Calculated properties

## TiPt, film, in (110) orientation,, about 8 Å thick, with Ni for the outermost Pt
GGA-PBEsol results
avg. NN distance rNN: 2.472 Å
height difference Δz between the highest and lowest atoms: 6.590 Å
shortest interatomic distance between a substituted site and the remainder of the film: 2.272 Å

## MgInSnBi (P4mm), (110) surface, 7.3 Å film
r²SCAN results
avg. NN distance rNN: 3.118 Å
extent of the slab's atomic coordinates along the surface normal: 4.959 Å
min. internuclear distance: 3.031 Å

## RhPd2Cu5 (I4/mmm), (100) surface, 9.5 Å film
r²SCAN results
avg. NN distance rNN: 2.519 Å
extent of the slab's atomic coordinates along the surface normal: 7.819 Å
min. internuclear distance: 2.452 Å

## orthorhombic NbNi₂ (Cmcm), (0 0 1) face, 11.0 Å film
GGA-PBEsol results
avg. NN distance rNN: 2.495 Å
extent of the slab's atomic coordinates along the surface normal: 8.885 Å
min. internuclear distance: 2.455 Å

## orthorhombic TaMoS₃Se (Pmc2₁), 2D form, 2 layers
r2SCAN+D3(BJ) results
avg. NN distance rNN: 2.442 Å
height difference Δz between the highest and lowest atoms: 9.474 Å
average layer-to-layer distance: 6.228 Å

## cubic CoNiZn₂ (Fm3̄m), (1 1 0) face, 8.0 Å film
GGA-PBEsol results
avg. NN distance rNN: 2.451 Å
extent of the slab's atomic coordinates along the surface normal: 6.481 Å
min. internuclear distance: 2.426 Å

## cubic Co (Fm3̄m), (1 1 0) face, 8.6 Å film
GGA-PBEsol results
avg. NN distance rNN: 2.356 Å
extent of the slab's atomic coordinates along the surface normal: 7.115 Å
min. internuclear distance: 2.326 Å

## La₂Rh₂Zn, film, in (001) orientation,, about 12 Å thick (on the ordered crystal's own axes), with Cu for the outermost Rh
GGA-PBEsol results
avg. NN distance rNN: 2.664 Å
height difference Δz between the highest and lowest atoms: 10.78 Å
shortest interatomic distance between a substituted site and the remainder of the film: 2.470 Å

## tetragonal Cd₂ZnSeTe₂ (I4̄m2), (1 0 0) face, 6.6 Å film
HSE06 results
avg. NN distance rNN: 2.637 Å
extent of the slab's atomic coordinates along the surface normal: 4.928 Å
min. internuclear distance: 2.605 Å

## tetragonal Na₃CoO₂ (P4₂/mnm), (1 0 0) face, 4.6 Å film
HSE06 results
avg. NN distance rNN: 2.009 Å
extent of the slab's atomic coordinates along the surface normal: 4.160 Å
min. internuclear distance: 1.730 Å

## HoOF (R-3m), (0001) surface, 6.3 Å film
GGA-PBEsol results
avg. NN distance rNN: 2.275 Å
extent of the slab's atomic coordinates along the surface normal: 4.535 Å
min. internuclear distance: 2.254 Å

## tetragonal Pd₂Te (I4/mmm), (0 0 1) face, 4.1 Å film
r²SCAN results
avg. NN distance rNN: 2.722 Å
extent of the slab's atomic coordinates along the surface normal: 2.643 Å
min. internuclear distance: 2.643 Å

## cubic ReSeTe (F4̄3m), (0 0 1) face, 15.3 Å film
r²SCAN results
avg. NN distance rNN: 2.552 Å
extent of the slab's atomic coordinates along the surface normal: 13.44 Å
min. internuclear distance: 2.383 Å

## tetragonal Sc₂AgGa (P4/mmm), (1 1 0) face, 9.3 Å film
r²SCAN results
avg. NN distance rNN: 2.847 Å
extent of the slab's atomic coordinates along the surface normal: 7.411 Å
min. internuclear distance: 2.780 Å

## tetragonal Ta₄MnSi (P4/mcc), (1 0 1) face, 3.9 Å film
r²SCAN results
avg. NN distance rNN: 2.467 Å
extent of the slab's atomic coordinates along the surface normal: 3.006 Å
min. internuclear distance: 2.252 Å

## BaSnBi₂, film, in (001) orientation,, about 9 Å thick (on the ordered crystal's own axes), with Sb for the outermost Bi
GGA-PBEsol results
avg. NN distance rNN: 3.096 Å
height difference Δz between the highest and lowest atoms: 7.043 Å
shortest interatomic distance between a substituted site and the remainder of the film: 2.942 Å

## tetragonal Ti₈Si (I4/mmm), (1 0 0) face, 17.2 Å film
r²SCAN results
avg. NN distance rNN: 2.726 Å
extent of the slab's atomic coordinates along the surface normal: 15.76 Å
min. internuclear distance: 2.323 Å

## Pd₂Ni, film, in (001) orientation,, about 12 Å thick ({110} on the underlying cubic axes), with Cu for the outermost Pd
GGA-PBEsol results
avg. NN distance rNN: 2.528 Å
height difference Δz between the highest and lowest atoms: 10.39 Å
shortest interatomic distance between a substituted site and the remainder of the film: 2.447 Å

## monoclinic Hf₂Zr₂N₃ (C2/m), (0 0 1) face, 10.8 Å film
r²SCAN results
avg. NN distance rNN: 2.184 Å
extent of the slab's atomic coordinates along the surface normal: 9.109 Å
min. internuclear distance: 2.067 Å

## rhombohedral ordered Cd₀.₄Zn₀.₆S₀.₆Se₀.₄ (R3m), (112̄0) face, 8.0 Å film
HSE06 results
avg. NN distance rNN: 2.384 Å
extent of the slab's atomic coordinates along the surface normal: 6.997 Å
min. internuclear distance: 2.271 Å

## cubic LiLuNiGe (F4̄3m), (1 1 0) face, 4.3 Å film
r²SCAN results
avg. NN distance rNN: 2.418 Å
extent of the slab's atomic coordinates along the surface normal: 3.161 Å
min. internuclear distance: 2.290 Å

## rhombohedral Co₂AgCu (R3m), (112̄0) face, 6.5 Å film
r²SCAN results
avg. NN distance rNN: 2.424 Å
extent of the slab's atomic coordinates along the surface normal: 5.863 Å
min. internuclear distance: 2.276 Å

## rhombohedral Ru₂PtNiAl₄ (R3̄m), (112̄0) face, 10.5 Å film
r²SCAN results
avg. NN distance rNN: 2.502 Å
extent of the slab's atomic coordinates along the surface normal: 8.613 Å
min. internuclear distance: 2.422 Å

## hexagonal ReO₃ (P6/mmm), (101̄0) face, 6.2 Å film
r²SCAN results
avg. NN distance rNN: 1.949 Å
extent of the slab's atomic coordinates along the surface normal: 5.152 Å
min. internuclear distance: 1.861 Å

## tetragonal K₂CdGeSe₄ (I4̄), (1 0 0) face, 7.5 Å film
HSE06 results
avg. NN distance rNN: 2.614 Å
extent of the slab's atomic coordinates along the surface normal: 6.273 Å
min. internuclear distance: 2.274 Å

## tetragonal Ni₅GaSe₂ (I4/mmm), 2D form, 1 layer
r2SCAN+rVV10 results
avg. NN distance rNN: 2.354 Å
height difference Δz between the highest and lowest atoms: 6.503 Å
a-axis length: 3.537 Å

## rhombohedral ScHf₂Zr₄ (R3̄m), (101̄1) face, 8.2 Å film
r²SCAN results
avg. NN distance rNN: 3.096 Å
extent of the slab's atomic coordinates along the surface normal: 7.084 Å
min. internuclear distance: 3.045 Å

## tetragonal Ba₉Ga₄ (I4/m), (0 0 1) face, 8.4 Å film
r²SCAN results
avg. NN distance rNN: 3.360 Å
extent of the slab's atomic coordinates along the surface normal: 7.128 Å
min. internuclear distance: 3.285 Å

## tetragonal Fe₂Co₃Pt₅ (P4/mmm), (1 1 0) face, 5.7 Å film
GGA-PBEsol results
avg. NN distance rNN: 2.599 Å
extent of the slab's atomic coordinates along the surface normal: 3.734 Å
min. internuclear distance: 2.564 Å

## tetragonal PtCuGa₄ (P4/mmm), (1 0 1) face, 13.5 Å film
r²SCAN results
avg. NN distance rNN: 2.489 Å
extent of the slab's atomic coordinates along the surface normal: 11.51 Å
min. internuclear distance: 2.469 Å

## Nb5S2 (I4/mmm), (110) surface, 9.5 Å film
r²SCAN results
avg. NN distance rNN: 2.553 Å
extent of the slab's atomic coordinates along the surface normal: 7.649 Å
min. internuclear distance: 2.454 Å

## hexagonal PbCdSe₂ (P6₃mc), (101̄0) face, 3.7 Å film
r²SCAN results
avg. NN distance rNN: 2.656 Å
extent of the slab's atomic coordinates along the surface normal: 1.365 Å
min. internuclear distance: 2.582 Å